According to transition-state theory with Eckart tunneling on ωB97M-V//ωB97X-D3(BJ), the gas-phase reaction Ru(tmm)(CO)2 + Si(NH2)(OSiH3)3 → RuH(NHSi(OSiH3)3)(tmm)(CO)2 (second reactant: a molecular model of an amino group on oxide; surface modeled: silicon oxynitride; tmm: trimethylenemethane) (remark: not checked against measurements; in ωB97M-V at 300 °C it's limited by the product's own Gibbs energy, so only an upper bound; the pair has a much lower bound form, so the molecule may stay on the site instead; a species has a lower, rearranged form; needs a change of spin, so may be far slower; a species is a high-lying triplet, not what would really form) has a log10 of the reaction probability per collision (100 °C, singlet path, high-pressure limit) of -26.7, a log10 of the reaction probability per collision (200 °C, singlet path, high-pressure limit) of -22.4, a log10 of the reaction probability per collision (300 °C, singlet path, high-pressure limit) of -19.5 and a log10 of the reaction probability per collision (400 °C, singlet path, high-pressure limit) of -17.5.

At the r²SCAN level, a regular near-interface Si–Si bond in SiO2/Si(001) model 3 (1.6 Å into the Si from interface 1, total charge 0, reaction: Si-Si + H2 → Si-H + H-Si) (remark: one path at one site in one model; not checked against measurements) shows an energy of the transition state relative to the neutral site alone and H2 in the gas of 2.38 eV and an energy of the final state relative to the neutral site alone and H2 in the gas of 0.77 eV.

According to HSE06, V_O–Cl complex near the a-SiO2/a-InGaZnO4 interface (a-InGaZnO4 side of interface 1, d = 2.2 Å) (remark: one site in one model; a lower structure may be missing; not checked against measurements) has a passivation reaction energy (negative if exothermic) exchanging atoms with Cl2 molecules (Fermi level at mid-gap of amorphous InGaZnO4) of -1.14 eV and a passivation reaction energy (negative if exothermic) from HCl, releasing 1/2 H2 (Fermi level at mid-gap of amorphous InGaZnO4) of -0.16 eV.

At the RPBE level, a single Cu adatom on the Rh(111) surface (remark: the same calculation in r2SCAN+rVV10 missed its lab check on metal adatoms) shows an adsorption energy from the free atom (negative if bound) of -2.582 eV.

According to optB88-vdW//r2SCAN+rVV10, trichloro(cyclopentadienyl)hafnium adsorbed on hydroxylated m-ZrO2(-111) surface (4.5 bridging OH/nm²) (slab cell with a surface area of 1.33 nm²) (remark: not checked against measurements; includes a rearrangement of the surface) has a molecular adsorption energy (negative if bound) of -2.70 eV.

At the r²SCAN level, interstitial Cl in amorphous InGaZnO4 (cooled at 270 K/ps) (at a site where it rests at charge -1 as a chloride ion, with Cl bonded to Zn at 2.27 Å, Zn at 2.31 Å, Zn at 2.80 Å, Fermi level at the conduction band minimum, against ½Cl2) (remark: a learned potential made the glass; not checked against measurements; one site in one model) shows a formation energy (charge -1) of -0.96 eV.

According to harmonic transition-state theory on r2SCAN+rVV10//rev-vdW-DF2, the reaction between adsorbed cyclo[C(C(C)(CH))CCC(CH3)(O)CHCH] and adsorbed O that yields adsorbed cyclo[C(C(C)2)CCC(CH3)(O)CHCH] and OH on Ru(10-11) (remark: the same calculation in rev-vdW-DF2 missed its lab check on barriers) has a log10 of the forward rate constant in s⁻¹ (200 °C, per site at unit coverages) of -6.4, a log10 of the forward rate constant in s⁻¹ (300 °C, per site at unit coverages) of -3.0, a log10 of the forward rate constant in s⁻¹ (400 °C, per site at unit coverages) of -0.5 and a log10 of the backward rate constant in s⁻¹ (300 °C, per site at unit coverages) of 3.5.

According to HSE06-D3(BJ)//r2SCAN+rVV10, the reaction C2H5O* → C2H4 + OH* at a full inhibitor layer of ethanol (bound by EtOH + OH* → C2H5O* + H2O; 3.4 per nm²) on amorphous MoO3 with 4.1 OH/nm² (model of the native oxide on Mo) (slab cell with a surface area of 1.46 nm²) (remark: r2SCAN+rVV10 missed its lab check on layers' densities and losses; one patch of a glass that a learned potential made) has a reaction energy (to the separated products) of 1.05 eV.

According to B3LYP-D4/C-PCM, aqueous Si(NH2)2-NH in the ring Si(NH2)2NH(SiH2NH)3 (initial state, bond at the dash not yet attacked) has a Si-N distance (bond to the leaving group) of 1.729 Å.

At the scalar-relativistic Hartree-Fock level, a pair of neutral Rb and Sb atoms in vacuum (lowest electronic state found, head-on collision, vs. center-of-mass energy) (remark: not checked against measurements) shows a distance of closest approach (at 1 eV) of 2.714 Å, a distance of closest approach (at 3 eV) of 2.403 Å, a distance of closest approach (at 10 eV) of 1.937 Å, a distance of closest approach (at 30 eV) of 1.584 Å, a distance of closest approach (at 100 eV) of 1.235 Å and a distance of closest approach (at 300 eV) of 0.947 Å.

At the rev-vdW-DF2 level, the CHCHCHCCHO* + O* → CHCHCHCCO* + OH* step on the (111) surface of Cu (remark: this method missed its lab check) shows an activation barrier from the separately adsorbed reactants of 1.32 eV.

At the PBE0-D3(BJ) level, gaseous Zn(triaz)2 (triaz: 1,3-diisopropyltriazenido) shows a dipole moment of 0.00 D, a HOMO energy of -6.06 eV, a theoretical HOMO-LUMO gap of 5.62 eV, a zero-point energy of 1071.4 kJ/mol, a standard entropy at 298 K of 698 J/(mol K) and a harmonic wavenumber of the strongest infrared band of 1434 cm-1.

At the r2SCAN + spin-orbit coupling level, Hf5Si3 (P6_3/mcm, no. 193) (r2SCAN lattice parameters and atomic positions) shows a product ρλ of resistivity and mean free path (constant mean free path, along a) of 31.1 ×10⁻¹⁶ Ω m², a product ρλ of resistivity and mean free path (constant mean free path, along c) of 16.8 ×10⁻¹⁶ Ω m² and a product ρλ of resistivity and mean free path (constant mean free path, from the conductivity's mean over directions) of 24.2 ×10⁻¹⁶ Ω m².

According to rev-vdW-DF2, the reaction acac* → CH3C(CH)O* + CH3CO* on Al-terminated RuAl(100) (acac: acetylacetonate) has a C-C distance in the transition state (breaking bond) of 2.15 Å, a magnitude of the transition state's imaginary frequency (rigid slab) of 200 cm-1, a net Bader charge on the adsorbate in the transition state of -2.47 e and a zero-point correction to the forward barrier of -0.04 eV.

At the ωB97M-V//r2SCAN+rVV10 level, the reaction OH* + EtSH → SEt* + H2O (surface group's replacement) on amorphous SiO2 with 4.1 OH per nm² (1.45 nm² cell) (remark: not checked against measurements; one patch of a glass that a learned potential made) shows an activation barrier (from the adsorbed state) of 2.06 eV, a transition-state energy (relative to the separated reactants) of 1.32 eV and a reverse barrier (from the adsorbed products) of 1.05 eV.

At the r²SCAN level, an O atom (bonded to 2 In and 2 Zn; 2.63 Å from the defect) at an O vacancy (charge 0; the missing O was bonded to 2 In, 1 Ga and 1 Zn; nearest metals Ga at 1.5 Å, In at 1.9 Å, Zn at 2.0 Å, In at 2.6 Å and Ga at 3.0 Å) in amorphous In-Ga-Zn oxide (In:Ga:Zn = 3:1:2) (remark: not checked against measurements; a learned potential made the glass; with the core hole its sign may differ) shows an initial-state O 1s binding-energy shift (relative to its element's mean in the defect-free film) of 0.37 eV and an initial-state O 1s binding-energy shift (relative to the same atom without the defect) of 0.26 eV.

According to transition-state theory on r2SCAN+rVV10, the reaction Ru(CO)3(tmm·H)* + H2 → Ru(CO)2(tmm·H)(H2)* + CO on β-Si3N4(0001) with 6.0 OH and 6.0 NH per nm², carrying the product of O-H* + Ru(tmm)(CO)3 → O-Ru(CO)3(tmm·H)* (at a gas pressure of 10 Pa, in a 1.50 nm² simulation cell) (remark: not checked against measurements; a lower path may exist; the ligand could probably leave far faster unaided; the slab has a lower form) has a Arrhenius activation energy of the reaction from the adsorbed state (250 °C) of 1.18 eV, a log10 of the prefactor of the reaction from the adsorbed state in s⁻¹ (250 °C) of 13.5, a log10 of the rate constant of the reaction from the adsorbed state in s⁻¹ (250 °C) of 2.1, a log10 of the reverse rate constant in s⁻¹ (250 °C) of 10.4 and a log10 of the reaction probability per collision (250 °C) of -10.8.

According to B3LYP-D4/C-PCM, the intermediate in the aqueous cleavage of the Si-C bond of Si(OH)3-CH2Cl (a cluster model of a low-k film, as made or after a plasma) by HF2⁻ (3 further explicit waters, etchant at 1 mol/L, associative path; at this point: adduct) has a Si-C distance (bond to the leaving group) of 1.906 Å, a Si-F distance (new bond) of 1.734 Å and an angle between the new bond and the bond to the leaving group of 87 degrees.

At the PBEsol on rescaled r2SCAN geometries level, (111) cleavage through a layer of interstitial H in silicon (Fd-3m, no. 227) (H areal density 15.61 nm⁻², i.e. 2 per 2D primitive cell, uncharged cell, interlayer spacing 2.36 Å at the cut) (remark: not checked against measurements; the guests by themselves already part the crystal) shows a change in the relaxed work of separation per H atom (its segregation energy from the crystal to the new surface, negative if it embrittles) of -1.30 eV, a relative change in the relaxed work of separation (from the pure crystal's) of -99.6 % and a relaxed work of separation (both faces together) of 0.013 J/m².

At the optB88-vdW//r2SCAN+rVV10 level, the reaction Ru(PhEt)(Et-chd) → C16H21Ru* + H* (by C-H scission; Ru(PhEt)(Et-chd) = (1-ethyl-1,4-cyclohexadiene)(ethylbenzene)ruthenium) on W(110) (clean surface) (slab cell with a surface area of 1.13 nm²) (remark: r2SCAN+rVV10 missed its lab check on barriers; crowded by its periodic images; the adsorbed molecule has a nearly broken bond) shows an activation barrier (from the adsorbed state) of 0.23 eV.

According to ωB97X-D3(BJ), the product complex of the gas-phase ligand exchange Ni(CH2CHCH2)Cp + AlH3 → NiH(CH2CHCH2) + AlH2Cp (S = 0) has an entropy at 298 K and 1 bar relative to the separated reactants of -139.1 J/(mol K), a Ni-Al distance (additional bond between the two reactants) of 2.36 Å, a Ni-Al Mayer bond order (additional bond between the two reactants) of 0.47, a Ni-H distance (additional bond between the two reactants) of 1.54 Å, a Ni-H Mayer bond order (additional bond between the two reactants) of 0.48 and a total Hirshfeld charge on the first reactant's atoms of -0.03 e.

According to rev-vdW-DF2 with HSE06 band edges, a magnesium dopant on a niobium site in ζ-niobium pentoxide (μi = μi(pure element) for every species) (remark: not checked against measurements) has a formation energy with Fermi level in mid gap of 4.48 eV and a most stable charge with Fermi level in mid gap of -3 e.

At the HSE06 on r2SCAN geometries level, an H atom (neighbours Zn at 1.66 Å (which has 3 O), Zn at 1.72 Å (3 O); nearest O at 2.69 and 2.71 Å) at an O vacancy holding one H (charge 0; as H on metal; the missing O was bonded to 5 Zn; nearest metals Zn at 2.0 Å, Zn at 2.2 Å, Zn at 2.2 Å, Zn at 2.4 Å and Zn at 2.4 Å) in amorphous Ga-Zn-O with Ga:Zn = 1:5 (remark: a learned potential made the glass; it may ionize in a larger cell; this form is never the stable one in HSE06) shows a net s spin on the atom (in its PAW sphere) of 0.011 electrons.

At the scalar-relativistic r2SCAN level, a pair of neutral Co and La atoms in vacuum (lowest-energy state found, ratio of the interatomic potential to the unscreened nuclear repulsion) (remark: not checked against measurements) shows a screening function (0.7 Å apart) of 0.0214, a screening function (0.8 Å apart) of 0.0143 and a screening function (0.9 Å apart) of 0.00929.

According to ωB97M-V/SMD//B3LYP-D4, the aqueous cleavage of the Ge-Si bond of Ge(SiH3)(OH)2-SiH3 (a cluster model of SiGe) by F⁻ (2 further explicit waters, etchant at 1 mol/L, associative path) (remark: this method missed its lab check) has an electronic energy of the product complex relative to the separated reactants of -71.5 kJ/mol.

According to r2SCAN+rVV10, single Nb atom on freestanding 1H-MoS2 monolayer with an S divacancy formed by removing the top and bottom S atoms of one column (at its landing site) (remark: this method missed its lab check) has a distance from the sheet's mid-plane of 1.78 Å.

At the PBEsol ΔSCF on r2SCAN+rVV10 geometries level, a C atom (bonded to 3 H and Si; one of 3 alike) of intact adsorbed SiHMe3 on clean NiAl(110) surface (adsorbate coverage of 1.08 per nm²) (remark: its lab check passed, but had no case like this; the hole is probably overscreened in this small cell) shows a core-level C 1s binding energy (from the Fermi level, calibrated to one measured line) of 284.45 eV.

According to RPBE on r2SCAN+rVV10 geometries, Sc adatom on free-standing graphene with a divacancy having 4 edge C atoms substituted by O (remark: not checked against measurements; leaving the opening costs more) has a barrier to pass through the sheet from where it lands of 0.67 eV and a barrier to pass through the sheet from its deepest site of 1.07 eV.

According to r2SCAN on r2SCAN+rVV10 geometries, Zr replacing Al at the 180° (21-30) DW in wurtzite-phase AlN (kinked IDB*, kink spacing 2½ cells, migrating by kink motion, charge state +1, one defect per 82 Å² of wall) (remark: not checked against measurements) has a barrier for the same area of wall without the defect of 1.027 eV.

At the r²SCAN level, interstitial carbon at the (113) twin boundary in C54 TiSi2 (most stable site, one solute atom per 0.72 nm², with a the shortest axis and c the longest) shows a shortest C-Si distance from the solute of 1.88 Å, a shortest C-Ti distance from the solute of 2.03 Å, a Bader charge of the C solute of -2.25 e and a Voronoi volume of the C solute of 9.6 Å³.

At the r2SCAN on r2SCAN+rVV10 geometries level, a surface O atom (bonded to H and Al, and to Hf of the adsorbate; donating an H bond to Cl; 0.1 Å below the adsorbate-free surface's top heavy atom; one of 3 alike) beside intact adsorbed HfCl4 on AlN(0001) with 75% OH and 25% H2O on the top-layer Al sites (adsorbate coverage of 1.00 per nm²) (remark: the slab has an unscreened polarization field; the surface is metastable, as it has a lower form; at best metastable, as a reacted form is lower; a bond of the surface opens) shows a Bader charge of O (ground state) of -1.48 e, a Bader charge of O (with the core hole, counting its charge) of -0.90 e and a range of the initial-state O 1s shifts over the like atoms (highest less lowest) of 0.27 eV.

According to r²SCAN, Ca on In's site in zinc-blende InAs (F-43m) (charge -1) (remark: the host's gap nearly or wholly closes in this functional) has a stretching force constant between Ca and As (the 4 nearest As) of 4.6 eV/Å².